Cs2KLi2I5 (Pnma), compare: mixture
functional: PBEsol
electronic band gap from the PBE functional revised for solids (PBEsol): 3.62 eV

CaFeN (P42/mmc), double counting: following, bands: pbesol, kelvin: 600
functional: PBEsol+DMFT at 600 K, paramagnetic
DMFT gap in the paramagnetic phase: 0.0 eV
maximum persistent local moment μ_loc (one Cartesian component, paramagnetic DMFT): 2.75 Bohr magnetons
largest equal-time local moment along one axis in DMFT: 2.90 Bohr magnetons

Cs4VS5 (C2/m)
functional: r2SCAN
volumetric mass density: 3.34 g/cm^3
E_compound − E_competing phases: 29 meV/atom
cohesive energy: 3.56 eV/atom

Co2FeAl (Fm-3m), (210) surface
functional: r2SCAN
surface energy σ: 2.77 J/m²